Cu (copper) in Fm3̄m, No. 225, bismuth as a solute on the (100) face, surface: vicinal (9 1̄ 1), unreconstructed, step direction: [011], terrace width: 11.4 Å, line density: 1 Bi per 7.6 Å of step, site: step foot, top layer, substituting Cu | PBEsol (remark: the guest largely left this site as it relaxed) | height h above the ideal (unrelaxed) step edge: -0.31 Å | signed horizontal distance from the ideal, unrelaxed step edge (downhill positive): 2.04 Å | shortest Bi-Cu interatomic distance: 2.50 Å
Mo (molybdenum) in Im3̄m, No. 229, Br atom adsorption on the (110) surface, step-site Br bonded to 2 edge plus 1 terrace Mo neighbors, non-reconstructed (5 4 1̄) slab, steps ∥ [11̄1], 11.5 Å terraces, 8.1 Å of step per adsorbate | PBEsol | height h above the ideal (unrelaxed) step edge: 1.96 Å | signed horizontal distance from the ideal, unrelaxed step edge (downhill positive): -0.75 Å | shortest Br-Mo interatomic distance: 2.60 Å